[AM05] InB3Sb4 (Cm) (remark: doubtful: it includes the strain energy of another functional's geometry): formation enthalpy = 0.47 eV/atom
[PBEsol] LaSeF (R-3m): formation enthalpy = -2.91 eV/atom
[LDA] Pt4Pd3Al (No. 139) (remark: doubtful: it includes the strain energy of another functional's geometry): formation enthalpy = -0.37 eV/atom
[PET-OMat-S (machine-learned potential)] HfPdCu4 (No. 216): formation enthalpy = -0.31 eV/atom
[mBEEF] Ca3Ag2Zn2P4 (No. 164) (remark: doubtful: it includes the strain energy of another functional's geometry): formation enthalpy = -0.77 eV/atom
[HSE06] Cs3KAuCl3 (No. 123): formation enthalpy = -1.60 eV/atom
[PBEsol] RhAg2Ga (No. 123): formation enthalpy = -0.16 eV/atom
[rVV10] B2S2Te9 (No. 5): formation enthalpy = 0.23 eV/atom
[r²SCAN] Hg2GeSiBi4 (I-4): formation enthalpy = 0.23 eV/atom
[HSE06] Mg3Zn2S5 (R-3m): formation enthalpy = -1.21 eV/atom
[PET-MAD-S 1.6 (machine-learned potential)] Ti3VCN3 (No. 160): formation enthalpy = -1.62 eV/atom
[vdW-DF-C09] PtAgCu3 (No. 160) (remark: doubtful: it includes the strain energy of another functional's geometry): formation enthalpy = 0.03 eV/atom
[PET-OMAD-S (machine-learned potential)] Ga3Sb3Te4Se2 (No. 2): formation enthalpy = -0.17 eV/atom
[HSE06] ordered W0.5Mo0.5GeSi (No. 38) (remark: doubtful: it includes the strain energy of another functional's geometry): formation enthalpy = -0.24 eV/atom
[PET-OMAD-S (machine-learned potential)] Zn2SeTe (I-42d): formation enthalpy = -0.53 eV/atom
[PBEsol] TiCu2Al (No. 99): formation enthalpy = -0.21 eV/atom
[HSE06] Ga2Sc2BN5 (Imm2): formation enthalpy = -0.80 eV/atom
[PET-OMat-S (machine-learned potential)] CsAsN2 (No. 227): formation enthalpy = 0.31 eV/atom
[MS1] PbSi5C4Ge2 (No. 156): formation enthalpy = 0.49 eV/atom
[r²SCAN] ordered Cd0.625Hg0.375Se0.5Te0.5 (No. 160): formation enthalpy = -0.48 eV/atom
[SCAN] Hf3TaN (No. 221) (remark: doubtful: it includes the strain energy of another functional's geometry): formation enthalpy = -0.76 eV/atom
[r2SCAN+D3(BJ)+SOC] In5As3Sb2 (R3m): formation enthalpy = -0.28 eV/atom
[MACE-MPA-0+D3(BJ) (machine-learned potential)] KLaZr2O6 (No. 44): formation enthalpy = -3.37 eV/atom
[SCAN] ScRh2PtB (No. 123): formation enthalpy = -0.92 eV/atom